Calculated properties

- clean (11-20)-oriented GaN surface, reaction AlCH3(g) → AlCH3* (adsorption of a growth species), 1.14 nm² cell: r2SCAN+rVV10 (remark: charges from the smooth valence density) Bader charge of the adsorbed Al atom 1.48 e, Bader charge of the adsorbed C atom -0.81 e